Computed values

According to HSE06, ordered Be2Zr0.5Ti0.5 (Immm) ((001)-plane biaxial strain: -0.5%) has a mean density of states in a window of roughly ±0.2 eV centred on EF of 0.366 states/eV per atom, an E_strain of 0.572 meV atom⁻¹ and an average in-plane stress (σxx + σyy)/2 (tensile > 0) of -1.530 GPa.
At the r2SCAN level, HfMnPtRh (F-43m) shows a mean density of states in a window of roughly ±0.2 eV centred on EF of 0.632 states/eV per atom, an average band velocity magnitude at EF of 5.301 10⁵ m/s, a degree of spin polarisation around EF of -17.55 % and a maximum local spin moment of 4.277 μ_B.
According to PBEsol, MnPd5 (P-62m) ([1-100]–[11-20] shear strain: +4.5%) (remark: not the ground state) has a mean density of states in a window of roughly ±0.2 eV centred on EF of 1.276 states/eV per atom, a degree of spin polarisation around EF of 19.91 %, a maximum local spin moment of 3.930 μ_B, an E_strain of 4.220 meV atom⁻¹ and a σ_shear of 2.160 GPa.
At the HSE06 level, ZrRhPt (P6_3/mmc) (cell parameters taken from TiRhPt) shows a mean density of states in a window of roughly ±0.2 eV centred on EF of 0.404 states/eV per atom.
According to PBEsol, Sc2SbSe (P4/mmm) (cell parameters taken from Sc2AsSe) has a mean density of states in a window of roughly ±0.2 eV centred on EF of 0.384 states/eV per atom and an average band velocity magnitude at EF of 6.242 10⁵ m/s.
According to r2SCAN+D3(BJ), MgCuO2 (P4/mmm) has a mean density of states in a window of roughly ±0.2 eV centred on EF of 0.170 states/eV per atom and an average band velocity magnitude at EF of 6.645 10⁵ m/s.
According to r2SCAN, HfNb2TaN4 (P3m1) (cell parameters taken from HfNb2VN4) has a mean density of states in a window of roughly ±0.2 eV centred on EF of 0.183 states/eV per atom.
At the HSE06 level, Ta3W2Ru (P4/mmm) shows a mean density of states in a window of roughly ±0.2 eV centred on EF of 0.368 states/eV per atom.
At the MS0 level, Ni2In3 (P-3m1) (+1% biaxial strain in the (11-20) plane) shows a mean density of states in a window of roughly ±0.2 eV centred on EF of 0.318 states/eV per atom.
According to mBEEF, IrPdSi2 (Pmn21) has a mean density of states in a window of roughly ±0.2 eV centred on EF of 0.169 states/eV per atom.
At the HSE06 level, Ta4GaZnC2 (P-6m2) shows a mean density of states in a window of roughly ±0.2 eV centred on EF of 0.304 states/eV per atom.
At the v2-sregTM level, D022 TaPd3 (+2.4% strain applied along the [100] axis) shows a mean density of states in a window of roughly ±0.2 eV centred on EF of 0.369 states/eV per atom and an average band velocity magnitude at EF of 5.215 10⁵ m/s.